First-principles data

Calculations on neutral loss of NH₂ on electron ionization of gaseous Ru(NH₂)₂ (products: Ru(NH₂)⁺ + NH₂ + 2 e⁻) with B2GP-PLYP-D3(BJ)//ωB97X-D3(BJ) (remark: not checked against measurements; a ground state's spin is unsure) yield an Eth (thermochemical, 0 K) of 10.42 eV.

Calculations on the gas-phase dissociative electron attachment e⁻ + AlCpH2 → AlCpH⁻ (rearranged) + H with B2GP-PLYP-D3(BJ)//ωB97X-D3(BJ) (remark: not checked against measurements) yield an Eth (thermochemical, 0 K) of 2.14 eV.

Calculations on the gas-phase dissociative electron attachment e⁻ + SnH(NH2)3 → Sn(NH2)3⁻ + H with ωB97M-V//ωB97X-D3(BJ) (remark: not checked against measurements) yield an Eth (thermochemical, 0 K) of 0.98 eV.

With B2GP-PLYP-D3(BJ)//ωB97X-D3(BJ), we obtain for the gas-phase dissociative ionization e⁻ + Zn(SiMe3) → Zn + SiMe3⁺ + 2 e⁻ (remark: not checked against measurements) an Eth (thermochemical, 0 K) of 6.75 eV.

Calculations on the gas-phase dissociative electron attachment e⁻ + SiCl3(NiPr2) → SiCl3 + NiPr2⁻ with PBE0-D3(BJ)//ωB97X-D3(BJ) (remark: not checked against measurements) yield an Eth (thermochemical, 0 K) of 3.27 eV.

With PBE0-D3(BJ)//ωB97X-D3(BJ), we obtain for dissociative ionization of gas-phase GaHBr₂ by electron impact to give GaHBr⁺ + Br + 2e⁻ (remark: not checked against measurements) an Eth (thermochemical, 0 K) of 11.12 eV.

With r2SCAN-D4//ωB97X-D3(BJ), we obtain for dissociative ionization of gas-phase WO₂I₂ by electron impact to give WO₂I⁺ + I + 2e⁻ (remark: not checked against measurements) an Eth (thermochemical, 0 K) of 12.36 eV.

Calculations on the gas-phase dissociative ionization e⁻ + SiH(NsBu2) → SiH + NsBu2⁺ (rearranged) + 2 e⁻ with ωB97M-V//ωB97X-D3(BJ) (remark: not checked against measurements) yield an Eth (thermochemical, 0 K) of 8.51 eV.

Calculations on the fragmentation of gaseous PCl₂(SH) into PCl₂ and SH⁻ upon electron capture with B2GP-PLYP-D3(BJ)//ωB97X-D3(BJ) (remark: not checked against measurements) yield an Eth (thermochemical, 0 K) of 0.39 eV.

With PBE0-D3(BJ)//ωB97X-D3(BJ), we obtain for the gas-phase ion-pair formation e⁻ + TeHMe → TeH⁻ + CH3⁺ + e⁻ (remark: not checked against measurements) an Eth (thermochemical, 0 K) of 10.21 eV.

Calculations on the gas-phase dissociative electron attachment e⁻ + SiH3(OPh) → SiH3⁻ + OPh with ωB97M-V//ωB97X-D3(BJ) (remark: not checked against measurements) yield an Eth (thermochemical, 0 K) of 2.51 eV.

With r2SCAN-D4//ωB97X-D3(BJ), we obtain for the gas-phase dissociative electron attachment e⁻ + Hf(NH2)3(NMe2) → Hf(NH2)2(NMe2) + NH2⁻ (remark: not checked against measurements) an Eth (thermochemical, 0 K) of 3.81 eV.

With r2SCAN-D4//ωB97X-D3(BJ), we obtain for the gas-phase dissociative ionization e⁻ + HfMeF3 → HfF3⁺ + CH3 + 2 e⁻ (remark: not checked against measurements) an Eth (thermochemical, 0 K) of 11.29 eV.

With ωB97M-V//ωB97X-D3(BJ), we obtain for the gas-phase dissociative ionization e⁻ + As2 → As⁺ + As + 2 e⁻ (parent molecule: diarsenic) (remark: an atom's spin-orbit lowering may be too small) an Eth (thermochemical, 0 K) of 13.24 eV.

With PBE0-D3(BJ)//ωB97X-D3(BJ), we obtain for the gas-phase dissociative electron attachment e⁻ + Ge(vinyl)4 → Ge(vinyl)3⁻ + C2H3 (remark: not checked against measurements) an Eth (thermochemical, 0 K) of 1.97 eV.

With CCSD(T)//ωB97X-D3(BJ), we obtain for dissociative attachment of a free electron to an isolated VS molecule to form V⁻ and S (remark: not checked against measurements; some of this molecule's thresholds have a large triples correction) an Eth (thermochemical, 0 K) of 3.97 eV.

With r2SCAN-D4//ωB97X-D3(BJ), we obtain for the gas-phase dissociative electron attachment e⁻ + SiF(NMe2) → SiF + NMe2⁻ (remark: not checked against measurements) an Eth (thermochemical, 0 K) of 3.57 eV.

Calculations on H⁻ formation from gaseous IrHF₃ by electron-induced ion-pair dissociation, leaving IrF₃⁺ with PBE0-D3(BJ)//ωB97X-D3(BJ) (remark: not checked against measurements; includes a large, rough spin-orbit shift; a ground state's spin is unsure) yield an Eth (thermochemical, 0 K) of 12.60 eV.

Calculations on H⁻ formation from gaseous BHI₂ by electron-induced ion-pair dissociation, leaving BI₂⁺ with CCSD(T)//ωB97X-D3(BJ) (remark: not checked against measurements) yield an Eth (thermochemical, 0 K) of 10.36 eV.

With r2SCAN-D4//ωB97X-D3(BJ), we obtain for the gas-phase ion-pair formation e⁻ + SnCl2(OMe) → SnCl2⁻ + OCH3⁺ (rearranged) + e⁻ (remark: not checked against measurements) an Eth (thermochemical, 0 K) of 7.11 eV.

With r2SCAN-D4//ωB97X-D3(BJ), we obtain for O⁻ formation from gaseous HfOF by electron-induced ion-pair dissociation, leaving HfF⁺ (remark: not checked against measurements) an Eth (thermochemical, 0 K) of 13.18 eV.

With ωB97M-V//ωB97X-D3(BJ), we obtain for gas-phase negative ion formation via e⁻ + SbF₂Br → SbF₂⁻ + Br (remark: not checked against measurements) an Eth (thermochemical, 0 K) of 1.52 eV.

Calculations on the gas-phase ion-pair formation e⁻ + Rh(C5Me5)(CO) → Rh(C5Me5)⁻ + CO⁺ + e⁻ with ωB97M-V//ωB97X-D3(BJ) (remark: not checked against measurements; a ground state's spin is unsure) yield an Eth (thermochemical, 0 K) of 15.59 eV.

With B2GP-PLYP-D3(BJ)//ωB97X-D3(BJ), we obtain for dissociative ionization of gas-phase AsOF₃ by electron impact to give AsOF₂⁺ + F + 2e⁻ (remark: not checked against measurements) an Eth (thermochemical, 0 K) of 15.20 eV.